Compound & Space group & Case & Method & Remark & Result \\
\hline
C & Fd-3m & Be on C's site next to a vacancy of C, charge +1, spin 1/2, about Cs symmetry, nucleus: C with 3 C at 1.51 to 1.53 Å and 1 Be at 1.95 Å, 2.67 Å from the atom with the most spin, mean of 2 alike & hybrid DFT (HSE06) & may not be the lowest state of this charge & ¹³C Fermi contact term a 25.2 MHz; b(¹³C) (where A∥ = a + 2b) 6.14 MHz; N↑ − N↓ in the atom's Voronoi cell 0.054 electrons; net s-electron spin within the atom's projector augmented-wave sphere 0.004 electrons; p-projected spin magnetization within the atom's PAW sphere 0.031 electrons \\
4H-SiC & - & Pt on the Si site, 4H polytype, charge +1, spin 1/2, on the hexagonal site of Si, about Cs symmetry, nucleus: C with 4 Si at 1.88 to 1.89 Å, 4.79 Å from the atom with the most spin & PBEsol on HSE06 geometries & - & ¹³C Fermi contact term a 10.3 MHz; b(¹³C) (where A∥ = a + 2b) 2.46 MHz; N↑ − N↓ in the atom's Voronoi cell 0.024 electrons \\